When a beryllium-for-aluminum substitution (Be_Al) in AlIn3As4 (space group P-43m, cubic) (ordered alloy) is calculated with DD-RSH-CAM + a hydrogenic model with r²SCAN's band mass (remark: spin-orbit coupling matters here, and is left out; this method missed its lab check), the acceptor ionization energy (0/-1) is 0.04 eV and the E_CBM - E(0/-1) is 1.11 eV.